Computed values

| formula | space group | system | functional | result |
|---|---|---|---|---|
| ScSbSeTe2 | - | 2D sheet, +4% equibiaxial in-plane strain | GLLB-SC | average electron effective mass 0.35 m_0 |
| TiSiC2 | R3m | - | SevenNet-l3i5 (machine-learned potential) | ΔE_f -0.11 eV per atom |